{"formula": "Ti3TaAl2C2", "sg": "P-3m1, trigonal", "case": "lattice parameters set to Hf3TaAl2C2 values", "xc": "r2SCAN", "density of states within about 0.4 eV of the Fermi level [states/eV per atom]": 0.366}
{"formula": "C2H6Zn", "sg": "P21/c", "case": "at 1 GPa", "xc": "HSE06+D3", "longest distance from C to its first shell of neighbours [Å]": 1.093, "change in volume [%]": -9.346}
{"formula": "LiAlSe2", "sg": "Fdd2, orthorhombic", "xc": "SCAN", "onset of strong absorption (10 per μm) [eV]": 4.438, "reflectance at 589 nm [%]": 15.77, "refractive index at 589 nm": 2.317, "extinction coefficient at 589 nm": 0.000, "refractive index at 193 nm": 2.473, "extinction coefficient at 193 nm": 2.027}
{"formula": "FeRhAu", "sg": "P4/nmm, tetragonal", "xc": "MACE-MPA-0 (machine-learned potential)", "shear modulus (Hill average) [GPa]": 50.41, "Young's modulus (Hill average) [GPa]": 136.7, "elastic constant C11 [GPa]": 237.7, "elastic constant C12 [GPa]": 88.58, "elastic constant C13 [GPa]": 141.7, "elastic constant C33 [GPa]": 207.7}
{"formula": "CaPb2Te3", "sg": "P-3m1, trigonal", "xc": "PET-OMAD-S (machine-learned potential)", "volume [Å³ per atom]": 33.0}
{"formula": "CsSiS3", "sg": "P-1", "xc": "r2SCAN", "remark": "doubtful", "hole mass (harmonic mean over directions) [m_e]": 1.557}
{"formula": "CaOF", "sg": "C2/m", "case": "+3.6% biaxial strain in the (001) plane, other dimensions held", "xc": "r2SCAN", "mean electron effective mass [electron masses]": 1.21}
{"formula": "SiCl4", "sg": "I-43m, cubic", "case": "at a pressure of 2 GPa", "xc": "rVV10", "volume [Å³ per atom]": 26.9}
{"formula": "WInOBr4", "sg": "C2/m, monoclinic", "xc": "r²SCAN+rVV10", "volume [Å³ per atom]": 25.5}
{"formula": "Sn2ZrPbO6", "sg": "P4mm, tetragonal", "case": "at a pressure of 5 GPa", "xc": "HSE06", "lattice constant a [Å]": 4.069, "lattice constant c [Å]": 8.221, "density [g/cm³]": 7.709, "mean distance to the nearest neighbour [Å]": 2.108, "shortest distance from Zr to its first shell of neighbours [Å]": 1.983, "longest distance from Zr to its first shell of neighbours [Å]": 2.168}
{"formula": "BaSrLuFeO6", "sg": "F-43m", "xc": "r2SCAN", "net magnetic moment [μB per atom]": 0.30}
{"formula": "MgCdHg2Te4", "sg": "I-42m", "xc": "HSE06", "mean electron effective mass [electron masses]": 0.08}
{"formula": "TiCo5", "sg": "F-43m, cubic", "xc": "PBEsol", "remark": "doubtful", "bulk modulus [GPa]": 210}
{"formula": "ordered La2In0.5Ga0.5N", "sg": "P-6m2, hexagonal", "xc": "r2SCAN", "bulk modulus [GPa]": 64}
{"formula": "BeCd4Te5", "sg": "I-4, tetragonal", "xc": "PBEsol", "elastic Debye temperature [K]": 183.2}
{"formula": "TaNb4MoC3", "sg": "Cm", "xc": "SevenNet-0 (machine-learned potential)", "bulk modulus [GPa]": 227}
{"formula": "TiRu2Al5", "sg": "P2/m", "case": "on the lattice of TiNi2Al5", "xc": "LDA", "density of states within about 0.2 eV of the Fermi level [states/eV per atom]": 0.703}
{"formula": "Rb2O", "sg": "Fm-3m, cubic", "case": "lattice parameters set to K2O values", "xc": "AM05", "shear modulus (Hill average) [GPa]": 15.89, "Young's modulus (Hill average) [GPa]": 43.13, "elastic constant C11 [GPa]": 95.48, "elastic constant C12 [GPa]": 27.80, "elastic constant C44 [GPa]": 9.05}
{"formula": "Ba4Zr3O10", "sg": "I4/mmm, tetragonal", "case": "at a pressure of 8 GPa", "xc": "SevenNet-l3i5+D3(BJ) (machine-learned potential)", "volume [Å³ per atom]": 15.2}
{"formula": "RbTiBr3", "sg": "P63/mmc", "case": "-2.4% biaxial strain in the (11-20) plane, other dimensions held", "xc": "PET-OMat-S (machine-learned potential)", "energy relative to the unstrained cell [meV/atom]": 4.461, "mean in-plane stress, positive in tension [GPa]": -0.917}
{"formula": "MgK2SnS4", "sg": "P-42m, tetragonal", "xc": "PBEsol", "formation energy [eV per atom]": -0.95}
{"formula": "TaTi2S2Se4", "sg": "P3m1, trigonal", "xc": "r²SCAN+D3(BJ)", "volume [Å³ per atom]": 21.8}
{"formula": "In4Al3P4As3", "sg": "R3m", "xc": "HSE06", "computed smallest direct gap [eV]": 1.568}
{"formula": "Be2Hg3Se2Te3", "sg": "R3m, rhombohedral", "xc": "PBEsol", "formation energy [eV per atom]": -0.16}
{"formula": "CeAu4ZnGa", "sg": "P4_2/mmc, tetragonal", "xc": "OFR2", "density of states within about 0.4 eV of the Fermi level [states/eV per atom]": 0.972, "spin polarisation near the Fermi level [%]": 54.24, "largest spin moment on one atom [μB]": 0.754}
{"formula": "C6H5AsO3", "sg": "P2_1/m, monoclinic", "case": "at a pressure of 1 GPa", "xc": "r²SCAN+D3(BJ)", "remark": "doubtful", "hole mass (harmonic mean over directions) [m_e]": 3.000}
{"formula": "UCuGa", "sg": "P63/mmc", "xc": "r2SCAN", "remark": "doubtful", "lowest optical phonon at the zone centre (negative if imaginary) [cm⁻¹]": 98.65}
{"formula": "Zr3AlC", "sg": "Pm-3m", "case": "+1% biaxial strain in the (001) plane, other dimensions held", "xc": "N12", "density of states within about 0.2 eV of the Fermi level [states/eV per atom]": 0.436, "energy relative to the unstrained cell [meV/atom]": 3.636, "mean in-plane stress, positive in tension [GPa]": 3.537}
{"formula": "Cr6InSi", "sg": "Pm-3, cubic", "xc": "r2SCAN", "volume [Å³ per atom]": 12.5}
{"formula": "Mg2SiO4", "sg": "P-3m1, trigonal", "case": "ε_[1-100] = -1.5%, uniaxial", "xc": "PBEsol", "onset of strong absorption (10 per μm) [eV]": 5.941, "reflectance at 589 nm [%]": 7.287, "refractive index at 589 nm": 1.740, "extinction coefficient at 589 nm": 0.000, "refractive index at 193 nm": 2.002, "extinction coefficient at 193 nm": 0.193, "observed": "unstrained Mg2SiO4 (forsterite): refractive index 1.67 (at 589 nm, single value for birefringent crystal)"}
{"formula": "Cd4Mg3S6Se", "sg": "R3m", "xc": "r2SCAN", "volume [Å³ per atom]": 24.7}
{"formula": "Pb2LiCuS2F2", "sg": "P-4m2", "case": "-3.6% biaxial strain in the (001) plane", "xc": "rSCAN", "mean electron effective mass [electron masses]": 0.32}